With rev-vdW-DF2, we obtain for CH3NCH2 on Al-terminated γ-TiAl(110) (remark: this method missed its lab check on binding energies) a harmonic Gibbs free energy of adsorption at 10 Pa and 200 °C of -0.18 eV, a harmonic Gibbs free energy of adsorption at 10 Pa and 300 °C of 0.10 eV and a harmonic Gibbs free energy of adsorption at 10 Pa and 400 °C of 0.38 eV.
With optB88-vdW//rev-vdW-DF2, we obtain for c-CH2CH2CH2CH2CH2/W(110) (remark: the same calculation in rev-vdW-DF2 missed its lab check on binding energies) a harmonic Gibbs free energy of adsorption at 10 Pa and 200 °C of 0.50 eV, a harmonic Gibbs free energy of adsorption at 10 Pa and 300 °C of 0.74 eV and a harmonic Gibbs free energy of adsorption at 10 Pa and 400 °C of 0.97 eV.
With rev-vdW-DF2, we obtain for HCHO adsorbed on Si-terminated hexagonal MoSi2(10-11) (remark: this method missed its lab check on binding energies) a harmonic Gibbs free energy of adsorption at 10 Pa and 200 °C of -0.59 eV, a harmonic Gibbs free energy of adsorption at 10 Pa and 300 °C of -0.33 eV and a harmonic Gibbs free energy of adsorption at 10 Pa and 400 °C of -0.07 eV.
Calculations on SiH3OC(CH3)(CHC(CH3)(O)) adsorbed on Si-terminated NiSi2(111) with rev-vdW-DF2 (remark: this method missed its lab check on binding energies; a lower, chelated state may have been missed) yield a harmonic Gibbs free energy of adsorption at 10 Pa and 200 °C of -0.29 eV, a harmonic Gibbs free energy of adsorption at 10 Pa and 300 °C of 0.01 eV and a harmonic Gibbs free energy of adsorption at 10 Pa and 400 °C of 0.31 eV.
With rev-vdW-DF2, we obtain for the surface ring cyclo[CH(SiCl3)CHCHCHCH] on Si-terminated IrSi(011) (in the setting with b < a < c) (remark: this method missed its lab check on binding energies) a harmonic Gibbs free energy of adsorption at 10 Pa and 200 °C of -0.30 eV, a harmonic Gibbs free energy of adsorption at 10 Pa and 300 °C of 0.01 eV and a harmonic Gibbs free energy of adsorption at 10 Pa and 400 °C of 0.32 eV.
Calculations on CH3NHCHCH2 adsorbed on Ru(0001) with rev-vdW-DF2 (remark: this method missed its lab check on binding energies) yield a harmonic Gibbs free energy of adsorption at 10 Pa and 200 °C of -0.71 eV, a harmonic Gibbs free energy of adsorption at 10 Pa and 300 °C of -0.41 eV and a harmonic Gibbs free energy of adsorption at 10 Pa and 400 °C of -0.12 eV.
Calculations on Al(CH3CH(CH2)CH3)3(ads) on CoAl(110) terminated by a mixed Al/Co layer with rev-vdW-DF2 (remark: this method missed its lab check on binding energies; some starts fell apart, so it may be short-lived) yield a harmonic Gibbs free energy of adsorption at 10 Pa and 200 °C of -0.42 eV, a harmonic Gibbs free energy of adsorption at 10 Pa and 300 °C of -0.11 eV and a harmonic Gibbs free energy of adsorption at 10 Pa and 400 °C of 0.20 eV.
Calculations on adsorbed H2O on Al-terminated θ-CuAl2(001) with RPBE//rev-vdW-DF2 (remark: the same calculation in rev-vdW-DF2 missed its lab check on binding energies) yield a harmonic Gibbs free energy of adsorption at 10 Pa and 200 °C of 0.82 eV, a harmonic Gibbs free energy of adsorption at 10 Pa and 300 °C of 1.04 eV and a harmonic Gibbs free energy of adsorption at 10 Pa and 400 °C of 1.26 eV.
Calculations on surface-bound TiF3 on aluminum-terminated Al3Ti(110) with optB88-vdW//rev-vdW-DF2 (remark: the same calculation in rev-vdW-DF2 missed its lab check on binding energies) yield a harmonic Gibbs free energy of adsorption at 10 Pa and 200 °C of -1.13 eV, a harmonic Gibbs free energy of adsorption at 10 Pa and 300 °C of -0.85 eV and a harmonic Gibbs free energy of adsorption at 10 Pa and 400 °C of -0.57 eV.
With r2SCAN+rVV10//rev-vdW-DF2, we obtain for c-CH2CH2CH2CHCH/Mo(321) (remark: the same calculation in rev-vdW-DF2 missed its lab check on binding energies) a harmonic Gibbs free energy of adsorption at 10 Pa and 200 °C of -0.90 eV, a harmonic Gibbs free energy of adsorption at 10 Pa and 300 °C of -0.63 eV and a harmonic Gibbs free energy of adsorption at 10 Pa and 400 °C of -0.36 eV.
Calculations on C2H4/Pt(111) with RPBE//rev-vdW-DF2 (remark: the same calculation in rev-vdW-DF2 missed its lab check on binding energies) yield a harmonic Gibbs free energy of adsorption at 10 Pa and 200 °C of 0.54 eV, a harmonic Gibbs free energy of adsorption at 10 Pa and 300 °C of 0.80 eV and a harmonic Gibbs free energy of adsorption at 10 Pa and 400 °C of 1.05 eV.
Calculations on SiClI3 adsorbed on Si-terminated PtSi(011) (axes b < a < c) with rev-vdW-DF2 (remark: this method missed its lab check on binding energies; a pose with a barely broken bond is lower; some starts fell apart, so it may be short-lived) yield a harmonic Gibbs free energy of adsorption at 10 Pa and 200 °C of 0.65 eV, a harmonic Gibbs free energy of adsorption at 10 Pa and 300 °C of 0.92 eV and a harmonic Gibbs free energy of adsorption at 10 Pa and 400 °C of 1.18 eV.